Computed values

Task: estimate the result of a mean-field microkinetic model on RPBE//rev-vdW-DF2 (worse than guessing on published processes) for Co thermal ALD on Co(0001) with Co(CH2CHCH2)(CO)3 as the precursor and CH3CH(CH3)OH as the co-reactant (doses: 10 Pa for 2 s then 100 Pa for 10 s, with 5 s purges) (remark: this model missed its lab check; the model has no sink for the precursor's carbon, so any that stays limits growth; saturation is unsure, as dense layers rebuild the surface; no growth of Co, with solid C favoured; that may be false, as this functional puts deposition too far uphill).
Answer: net growth per cycle of cobalt at a deposition temperature of 100 °C 0.0054 atoms/nm², net growth per cycle of cobalt at a deposition temperature of 200 °C 0.0080 atoms/nm², net growth per cycle of cobalt at a deposition temperature of 300 °C 0.014 atoms/nm² and net growth per cycle of cobalt at a deposition temperature of 400 °C 0.027 atoms/nm²